{"formula": "gas-phase reaction ZrF4(PMe3) → ZrF4 + PMe3", "xc": "PBE0-D3(BJ)", "Zr-P distance to the leaving ligand in the reactant [Å]": 2.873, "total Wiberg-Mayer bond order to the leaving ligand": 0.35, "relaxed force constant of the bond that breaks [N/m]": 61, "Bader charge on the leaving ligand in the reactant [e]": 0.14, "electronic dissociation energy to unrelaxed fragments [kJ/mol]": 117}